DFT results

gaseous TiCp(OMe)2⁺, cation of: (cyclopentadienyl)dimethoxotitanium by ωB97M-V//ωB97X-D3(BJ) => spin multiplicity of the ground state 1
gaseous Rh(C2H4)2(acac), acac: acetylacetonate by ωB97M-V//PBE0-D3(BJ) => ground-state spin multiplicity 1
gaseous CrF3 by ωB97M-V//PBE0-D3(BJ) => ground-state spin multiplicity 4
gaseous CoCp(CO)(SMe2) by ωB97M-V//PBE0-D3(BJ) (remark: a ground state's spin is unsure) => ground-state spin multiplicity 1
gaseous ReCp(C2Me2)(CO)2, C2Me2: 2-butyne by ωB97M-V//PBE0-D3(BJ) => ground-state spin multiplicity 1
gaseous Mn(mmp)2, mmp: 1-methoxy-2-methyl-2-propoxo by ωB97M-V//PBE0-D3(BJ) => ground-state spin multiplicity 6
gaseous WClBr3, name: tribromochlorotungsten by ωB97M-V//ωB97X-D3(BJ) => spin multiplicity of the ground state 3
gaseous OsO2Cl2, name: dichlorodioxoosmium by ωB97M-V//ωB97X-D3(BJ) => spin multiplicity of the ground state 1
gaseous Ga(MeCp)Me⁺, cation of: methyl(methylcyclopentadienyl)gallium by ωB97M-V//ωB97X-D3(BJ) => spin multiplicity of the ground state 1
gaseous GeHBr, name: bromogermylene by ωB97M-V//ωB97X-D3(BJ) => spin multiplicity of the ground state 1
gaseous Ni(MeCp)⁻, anion of: (methylcyclopentadienyl)nickel by ωB97M-V//ωB97X-D3(BJ) (remark: a ground state's spin is unsure) => spin multiplicity of the ground state 3
gaseous HfCl(NH2)2⁻, anion of: diamidochlorohafnium by ωB97M-V//ωB97X-D3(BJ) => spin multiplicity of the ground state 1
gaseous FeCpCl(CO), name: carbonylchloro(cyclopentadienyl)iron by ωB97M-V//ωB97X-D3(BJ) (remark: a ground state's spin is unsure) => spin multiplicity of the ground state 3
gaseous TeOF⁻, anion of: fluorooxotellurium by ωB97M-V//ωB97X-D3(BJ) => spin multiplicity of the ground state 1
gaseous TeOBr⁻, anion of: bromooxotellurium by ωB97M-V//ωB97X-D3(BJ) (remark: a ground state's spin is unsure) => spin multiplicity of the ground state 1
gaseous Cr(C6H6)(CO)3 by ωB97M-V//PBE0-D3(BJ) => ground-state spin multiplicity 1
gaseous FeCpEt(CO)⁻, rearranged, anion of: carbonyl(cyclopentadienyl)(ethyl)iron by ωB97M-V//ωB97X-D3(BJ) => spin multiplicity of the ground state 2
gaseous OCH2CF3⁻, anion of: 2,2,2-trifluoroethoxyl radical by ωB97M-V//ωB97X-D3(BJ) => spin multiplicity of the ground state 1
gaseous RuCp(CO)⁺, cation of: carbonyl(cyclopentadienyl)ruthenium by ωB97M-V//ωB97X-D3(BJ) => spin multiplicity of the ground state 1
gaseous TiCl(NMe2)2⁺, cation of: chlorobis(dimethylamido)titanium by ωB97M-V//ωB97X-D3(BJ) => spin multiplicity of the ground state 1
gaseous Mo(NtBu)2H⁺, cation of: bis(tert-butylimido)hydridomolybdenum by ωB97M-V//ωB97X-D3(BJ) => spin multiplicity of the ground state 1
gaseous TaCl(OMe), name: chloro(methoxo)tantalum by ωB97M-V//ωB97X-D3(BJ) (remark: a ground state's spin is unsure; spin-contaminated) => spin multiplicity of the ground state 2
gaseous Hf(SH)3⁺, cation of: tris(sulfanyl)hafnium by ωB97M-V//ωB97X-D3(BJ) => spin multiplicity of the ground state 1
gaseous Mg(SH)⁺, cation of: (sulfanyl)magnesium by ωB97M-V//ωB97X-D3(BJ) => spin multiplicity of the ground state 1
gaseous Nb(NH2)3, name: triamidoniobium by ωB97M-V//ωB97X-D3(BJ) => spin multiplicity of the ground state 3
gaseous SiMe2Ph⁻, anion of: dimethyl(phenyl)silicon by ωB97M-V//ωB97X-D3(BJ) => spin multiplicity of the ground state 1
gaseous HfClBr2⁻, anion of: dibromochlorohafnium by ωB97M-V//ωB97X-D3(BJ) => spin multiplicity of the ground state 1
gaseous IrH2F, name: fluorodihydridoiridium by ωB97M-V//ωB97X-D3(BJ) => spin multiplicity of the ground state 1
gaseous IrHF3⁺, cation of: trifluorohydridoiridium by ωB97M-V//ωB97X-D3(BJ) => spin multiplicity of the ground state 1
gaseous CoCl2(PH3) by ωB97M-V//PBE0-D3(BJ) => ground-state spin multiplicity 4
gaseous MoF3Cl⁺, cation of: chlorotrifluoromolybdenum by ωB97M-V//ωB97X-D3(BJ) => spin multiplicity of the ground state 2
gaseous N(OH)⁺, cation of: hydroxonitrogen by ωB97M-V//ωB97X-D3(BJ) => spin multiplicity of the ground state 2